## Al3Sc in Pm-3m, no. 221, substitutional sodium on the aluminum site (Na_Al)
optB86b-vdW on r²SCAN geometries results
remark: not checked against measurements
solution energy (against bulk Na and bulk Al): 1.64 eV

## 2H-AlN, substitutional tin on the aluminum site (Sn_Al), in its lowest form at each charge
r2SCAN results
remark: not checked against measurements
relaxation volume (charge +1, Fermi level at the valence band top): 7.9 Å³
relaxation volume (charge +1, Fermi level at the conduction band bottom): 14.7 Å³
slope of the formation energy with tensile biaxial strain in the (001) plane (charge +1, Fermi level at the valence band top): -49 meV/%
slope of the formation energy with tensile strain under uniaxial stress along [100] (charge +1, Fermi level at the valence band top): -18 meV/%